Calculated properties

adsorbed SiH₃SiH₂ on the silicon-terminated (111) surface of C54-phase TiSi₂ already bearing 17.6 titanium adatoms per square nanometer, A = 1.36 nm²; rev-vdW-DF2 (remark: an adsorbate has partly split); nearest-neighbour Si_ads–Ti_surf distance 2.51 Å; nearest-neighbour H_ads–Ti_surf distance 1.93 Å; maximum Si-H bond length within the adsorbate 1.65 Å; Si-Si bond length of the adsorbed species 2.85 Å
SiH2Cl adsorbed on Si/Ti-terminated Ti5Si3(0001); rev-vdW-DF2 (remark: the program warned about an electronic state); nearest-neighbour Si_ads–Ti_surf distance 2.50 Å; nearest-neighbour Cl_ads–Ti_surf distance 2.67 Å; Si–H bond distance in the adsorbate 1.55 Å; Si–Cl bond distance in the adsorbate 2.15 Å